When a bilayer of SnSSe (S-Sn-Se from the bottom) on GaSe midway between AbbA BcA and AbbA CaB stacking (sites lettered from the bottom, anions in capitals, strained to a common lattice) is calculated with rev-vdW-DF2 (remark: not checked against measurements), the electrostatic potential difference (vacuum above minus vacuum below) is 197.4 mV.
We ran r²SCAN+rVV10 on the reaction WCl5 → WCl4* + Cl* (dissociative adsorption) on clean (110) surface of W (1.13 nm² supercell) (remark: not checked against measurements) and found that its pre-reaction adsorption energy, negative when bound is -6.13 eV, its energy of the product relative to the separated reactants is -6.45 eV and its energy change from the separated reactants to the product, at the best site located is -7.04 eV.
When one impact of a neutral 25 eV Ar atom on initially bare TiN(100), after adding 8.4 Cl per nm² (incident along the normal, aimed at a point 0.1 Å from the highest atom, which is Cl, on a line that passes 0.10 Å from Cl 2.2 Å above the top and 0.10 Å from Ti at the top, slab at 0 K, at the moment of the greatest force on the projectile) is calculated with RPBE on r²SCAN geometries (remark: not checked against measurements; one trajectory, not a mean), the E$_{pot}$ relative to the resting slab plus the isolated projectile is 13.85 eV.
When the reaction Ga(CH3)2* → GaCH3* + CH3* (decomposition of an adsorbed fragment; the group's CH3 moves to a surface Al atom that is three or more bonds from its site, and its Ga atom bonds to a surface N atom that is two bonds from its site) at two bonded surface atoms (Al-H and N-Ga(CH3)2) on otherwise clean AlN(10-10) (1.23 nm² cell) is calculated with rev-vdW-DF2//r²SCAN+rVV10 (remark: not checked against measurements), the reaction energy is 0.00 eV and the reaction energy to the product at the most stable site found is -0.17 eV.
We ran TASK on a Si dangling bond (backed by three Si, a centre of the Pb family) near the interface of HfO2/SiO2 on Si(110) (0.6 Å into the Si from interface 4, the lower (110) face of Si against SiO2) (remark: one site in one model; shallow levels aren't counted) and found that its most stable defect charge state with the Fermi energy at the top of the silicon valence band is 0.00 e and its charge state of lowest formation energy at the Si conduction band minimum is -1 e.
When the second intermediate in the aqueous cleavage of the Ge-Ge bond of GeH(OH)2-GeH3 (a cluster model of germanium) by OH⁻ with N(CH3)4⁺ (3 further explicit waters, etchant at 1 mol/L, its parts already together, associative path; at this point: with the bond broken and a new group on the center) is calculated with ωB97M-V/SMD//B3LYP-D4, the IAO atomic charge at the Ge centre is 1.49 e and the partial charge on the leaving germanium from intrinsic atomic orbital analysis is -0.41 e.
When Fe on Ga's site next to Mg on Ga's site in beta-Ga2O3 [C2/m] (charge -1, spin 5/2, on the Ga site with 6 O at a mean 2.00 Å and the Ga site with 6 O at a mean 2.00 Å, about C1 symmetry, nucleus: O with 1 Ga at 1.81 Å, 1 Fe at 1.89 Å and 1 Mg at 2.04 Å, 1.89 Å from the atom with the most spin) is calculated with DFT-HSE06, the ¹⁷O HFC principal value A$_{ii}$ (lowest in magnitude) is -10.5 MHz, the ¹⁷O A-tensor eigenvalue of intermediate magnitude is -13.8 MHz, the ¹⁷O HFC principal value A$_{ii}$ (greatest in magnitude) is -19.1 MHz and the core spin-polarisation contribution to A$_{iso}$(¹⁷O) is 4.94 MHz.
We ran DFT-r2SCAN on C on P's site next to Sn on In's site in zinc-blende InP [F-43m] (charge 0, C3v symmetry, atom: the defect's C, with 1 Sn and 3 In as neighbours) and found that its on-site force constant along the stiffest axis (all other atoms fixed) is 12.0 eV/Å², its on-site IFC (intermediate axis, other atoms fixed) is 10.6 eV/Å² and its smallest eigenvalue of the on-site force-constant matrix with all other atoms held fixed is 10.6 eV/Å².
We ran r²SCAN on r²SCAN+rVV10 geometries on one Ar atom in amorphous GeO2 (at one cell's lowest site, centred 2.87 Å from the nearest atom of the undisturbed glass, closest contact Ar to O 2.99 Å) (remark: not checked against measurements; a learned potential made the glass) and found that its binding energy of the dissolved species in the host (free gas as zero, negative if bound) is 0.01 eV.
When the band of the O-H stretch of OH bonded to Hf and Si (one mode per cell) at the reacting site after the step O-Hf(NEtMe)(OH)2* + H2O → O-Hf(OH)3* + HNEtMe (earlier: Hf(NEtMe)4 binds at O-H and loses NEtMe as HNEtMe, then H2O replaces the grafted group's NEtMe with OH, releasing HNEtMe (twice)) on low-cristobalite SiO$_2$(101) (single-silanol coverage: 4.9 nm⁻²) (1.6 nm² surface cell) is calculated with rev-vdW-DF2 (remark: not checked against measurements; the product may have lower forms), the IR band intensity per simulation cell (electric field along the surface normal) is 13 km/mol.
When interstitial C in rhombohedral LAO [R$\bar{3}$c, no. 167] is calculated with DFT-r2SCAN, the d$_{NN}$(C–O) at q = -2 is 1.43 angstrom.
We ran HSE06-D3(BJ)//r²SCAN+rVV10 on the ligand transfer O* + SF4 → O-SF3* + F*, which hands F to a top Co atom (originally bonded to 5 O) on adsorbate-free CoO(100) (1.42 nm² supercell) (remark: not checked against measurements; includes a rearrangement of the surface; other bonds change too) and found that its product energy relative to the isolated reactants, at the most favourable site found is -1.18 eV.